{"formula": "AlIn3Sb3N", "sg": "R3m", "xc": "PBE", "formation energy referenced to the P-43m phases of In₄Sb₃N and Al₄Sb₃N [meV atom⁻¹]": -18.35}